DFT results

Within r²SCAN, BaVS3 (barium vanadium sulfide) (Pnma, No. 62) is found to have a mean net atomic charge of Ba from Bader analysis of 1.55 e, a mean net atomic charge of V from Bader analysis of 1.57 e and a mean net atomic charge of S from Bader analysis of -1.04 e.

Ag2InGa (R-3m) was studied in r²SCAN, where its mean net atomic charge of Ag from Bader analysis equals -0.18 e, its mean net atomic charge of In from Bader analysis equals 0.17 e and its mean net atomic charge of Ga from Bader analysis equals 0.19 e.

Within r²SCAN, FeSi-type AuBe is found to have a mean net atomic charge of Au from Bader analysis of -1.57 e and a mean net atomic charge of Be from Bader analysis of 1.57 e.

La2Ni3RuSi4 (P-4m2) was studied in r²SCAN, where its mean net atomic charge of La from Bader analysis equals 1.52 e, its mean net atomic charge of Ni from Bader analysis equals -0.65 e, its mean net atomic charge of Ru from Bader analysis equals -1.02 e and its mean net atomic charge of Si from Bader analysis equals -0.02 e.

Ga2SnS4 (gallium tin sulfide) (Cccm, No. 66) was studied in r²SCAN, where its mean net atomic charge of Ga from Bader analysis equals 1.31 e, its mean net atomic charge of Sn from Bader analysis equals 1.19 e and its mean net atomic charge of S from Bader analysis equals -0.95 e.

Within r²SCAN, HfTi2Ni2Pd2As4 (Pm) is found to have a mean net atomic charge of Hf from Bader analysis of 1.78 e, a mean net atomic charge of Ti from Bader analysis of 1.44 e, a mean net atomic charge of Ni from Bader analysis of -0.14 e, a mean net atomic charge of Pd from Bader analysis of -0.46 e and a mean net atomic charge of As from Bader analysis of -0.87 e.

Within r²SCAN, La3ScS6 (lanthanum scandium sulfide) (Pnnm, No. 58) is found to have a mean net atomic charge of La from Bader analysis of 1.92 e, a mean net atomic charge of Sc from Bader analysis of 1.89 e and a mean net atomic charge of S from Bader analysis of -1.28 e.

Within r²SCAN+rVV10, Rb2TlZnCl5 (I4/mcm) is found to have a mean net atomic charge of Rb from Bader analysis of 0.86 e, a mean net atomic charge of Tl from Bader analysis of 0.79 e, a mean net atomic charge of Zn from Bader analysis of 1.16 e and a mean net atomic charge of Cl from Bader analysis of -0.73 e.

Within r²SCAN, Y2Cu3AgAl4 (P-4m2) is found to have a mean net atomic charge of Y from Bader analysis of 1.68 e, a mean net atomic charge of Cu from Bader analysis of -2.01 e, a mean net atomic charge of Ag from Bader analysis of -1.61 e and a mean net atomic charge of Al from Bader analysis of 1.07 e.

Within r²SCAN, the La-Ni-Cu-Ga compound La2NiCu3Ga4 (P-4m2, No. 115) is found to have a mean net atomic charge of La from Bader analysis of 1.54 e, a mean net atomic charge of Ni from Bader analysis of -0.54 e, a mean net atomic charge of Cu from Bader analysis of -0.55 e and a mean net atomic charge of Ga from Bader analysis of -0.22 e.

Within r²SCAN+rVV10, In2Sn2Se5 (indium tin selenide) (C2/m, No. 12) is found to have a mean net atomic charge of In from Bader analysis of 1.14 e, a mean net atomic charge of Sn from Bader analysis of 0.87 e and a mean net atomic charge of Se from Bader analysis of -0.80 e.

the Sc-Ir-Ag compound Sc2IrAg (Fm-3m, No. 225) was studied in r²SCAN, where its mean net atomic charge of Sc from Bader analysis equals 1.60 e, its mean net atomic charge of Ir from Bader analysis equals -2.24 e and its mean net atomic charge of Ag from Bader analysis equals -0.95 e.

BiLa4NSi (Cmcm, No. 63) was studied in r²SCAN+rVV10, where its mean net atomic charge of La from Bader analysis equals 1.39 e, its mean net atomic charge of Si from Bader analysis equals -2.05 e, its mean net atomic charge of Bi from Bader analysis equals -1.76 e and its mean net atomic charge of N from Bader analysis equals -1.77 e.

Within r²SCAN, YV2Ge2 (yttrium vanadium germanide) (I4/mmm, No. 139) is found to have a mean net atomic charge of Y from Bader analysis of 1.67 e, a mean net atomic charge of V from Bader analysis of 0.65 e and a mean net atomic charge of Ge from Bader analysis of -1.48 e.

Within r²SCAN, Li3PuSe3 (lithium plutonium selenide) (R-3, No. 148) is found to have a mean net atomic charge of Li from Bader analysis of 0.88 e, a mean net atomic charge of Pu from Bader analysis of 1.74 e and a mean net atomic charge of Se from Bader analysis of -1.46 e.

the Ni-Al-Sn compound Ni9Al2Sn (P4/mmm, No. 123) was studied in r²SCAN, where its mean net atomic charge of Ni from Bader analysis equals -0.52 e, its mean net atomic charge of Al from Bader analysis equals 2.02 e and its mean net atomic charge of Sn from Bader analysis equals 0.59 e.

MgPd4Sb (magnesium palladium antimonide) (C2/m, No. 12) was studied in r²SCAN, where its mean net atomic charge of Mg from Bader analysis equals 1.62 e, its mean net atomic charge of Pd from Bader analysis equals -0.49 e and its mean net atomic charge of Sb from Bader analysis equals 0.35 e.

Within r²SCAN, the Rb-K-Zn-Pb compound RbK3Zn2Pb2 (Pm, No. 6) is found to have a mean net atomic charge of Rb from Bader analysis of 0.69 e, a mean net atomic charge of K from Bader analysis of 0.73 e, a mean net atomic charge of Zn from Bader analysis of -0.23 e and a mean net atomic charge of Pb from Bader analysis of -1.21 e.

Fe6AlGe (iron aluminum germanide) (Cmmm, No. 65) was studied in r²SCAN, where its mean net atomic charge of Fe from Bader analysis equals -0.15 e, its mean net atomic charge of Al from Bader analysis equals 1.37 e and its mean net atomic charge of Ge from Bader analysis equals -0.45 e.

Within r²SCAN, the Mg-Ag-Ga compound Mg5Ag2Ga12 (C2/m, No. 12) is found to have a mean net atomic charge of Mg from Bader analysis of 1.54 e, a mean net atomic charge of Ag from Bader analysis of -0.56 e and a mean net atomic charge of Ga from Bader analysis of -0.55 e.

Within r²SCAN, NiPd6Sb (C2/m) is found to have a mean net atomic charge of Ni from Bader analysis of 0.40 e, a mean net atomic charge of Pd from Bader analysis of -0.18 e and a mean net atomic charge of Sb from Bader analysis of 0.66 e.

Within r²SCAN, the Nb-Rh-Zn compound NbRh6Zn5 (Cmmm, No. 65) is found to have a mean net atomic charge of Nb from Bader analysis of 1.51 e, a mean net atomic charge of Rh from Bader analysis of -0.60 e and a mean net atomic charge of Zn from Bader analysis of 0.42 e.

B2Ni5P (I4/mcm, No. 140) was studied in r²SCAN, where its mean net atomic charge of Ni from Bader analysis equals 0.20 e, its mean net atomic charge of B from Bader analysis equals -0.27 e and its mean net atomic charge of P from Bader analysis equals -0.47 e.

Within r²SCAN, the Ti-Nb-Mo-Co compound TiNbMoCo (F-43m, No. 216) is found to have a mean net atomic charge of Ti from Bader analysis of 1.25 e, a mean net atomic charge of Nb from Bader analysis of 0.67 e, a mean net atomic charge of Mo from Bader analysis of -0.96 e and a mean net atomic charge of Co from Bader analysis of -0.96 e.

Ag2InS3 (silver indium sulfide) (Cc, No. 9) was studied in r²SCAN, where its mean net atomic charge of Ag from Bader analysis equals 0.48 e, its mean net atomic charge of In from Bader analysis equals 1.33 e and its mean net atomic charge of S from Bader analysis equals -0.76 e.

Y2BiAs (P63/mmc) was studied in r²SCAN+rVV10, where its mean net atomic charge of Y from Bader analysis equals 1.75 e, its mean net atomic charge of Bi from Bader analysis equals -1.60 e and its mean net atomic charge of As from Bader analysis equals -1.90 e.

Within r²SCAN+rVV10, C2H7N7O3 (Fdd2, No. 43) is found to have a mean net atomic charge of C from Bader analysis of 1.03 e, a mean net atomic charge of H from Bader analysis of 0.33 e, a mean net atomic charge of O from Bader analysis of -0.58 e and a mean net atomic charge of N from Bader analysis of -0.38 e.

Y3HfRu4 (P4/mmm) was studied in r²SCAN, where its mean net atomic charge of Y from Bader analysis equals 1.50 e, its mean net atomic charge of Hf from Bader analysis equals 1.56 e and its mean net atomic charge of Ru from Bader analysis equals -1.51 e.

Cs2AmCl6 (cesium americium chloride) (I4/mmm, No. 139) was studied in r²SCAN+rVV10, where its mean net atomic charge of Cs from Bader analysis equals 0.88 e, its mean net atomic charge of Am from Bader analysis equals 2.12 e and its mean net atomic charge of Cl from Bader analysis equals -0.65 e.

MnNa4O6Te (C2, No. 5) was studied in r²SCAN+U, where its mean net atomic charge of Na from Bader analysis equals 0.87 e, its mean net atomic charge of Mn from Bader analysis equals 1.50 e, its mean net atomic charge of Te from Bader analysis equals 3.31 e and its mean net atomic charge of O from Bader analysis equals -1.38 e.

C18H14N4O2S (P-1) was studied in r²SCAN+rVV10, where its mean net atomic charge of C from Bader analysis equals 0.18 e, its mean net atomic charge of H from Bader analysis equals 0.07 e, its mean net atomic charge of O from Bader analysis equals -0.51 e, its mean net atomic charge of N from Bader analysis equals -0.88 e and its mean net atomic charge of S from Bader analysis equals 0.27 e.

LiPdAlF6 (lithium palladium aluminum fluoride) (P-31c, No. 163) was studied in r²SCAN, where its mean net atomic charge of Li from Bader analysis equals 0.92 e, its mean net atomic charge of Pd from Bader analysis equals 1.40 e, its mean net atomic charge of Al from Bader analysis equals 2.64 e and its mean net atomic charge of F from Bader analysis equals -0.83 e.